4H-SiC (P63mc) with a substitutional Bi concentration of 1.3×10²¹/cm³ (2.78% of C lattice sites), periodic array of neutral dopants, site beside 4 Si (hexagonal), at the undoped r2SCAN lattice, site symmetry 3m, no spin-orbit coupling by r²SCAN (remark: not checked against measurements; another form is close in energy, and other methods may prefer it; the valence band edge is ill-defined) → theoretical mean energy of the majority-spin Bi p level in the gap (above the valence band edge) 0.28 eV, theoretical bottom of the majority-spin Bi p level in the gap (above the valence band edge) -0.35 eV, theoretical top of the majority-spin Bi p level in the gap (above the valence band edge) 0.92 eV, filling of the majority-spin Bi p level in the gap 100 %, share on Bi of the majority-spin Bi p level in the gap 29 %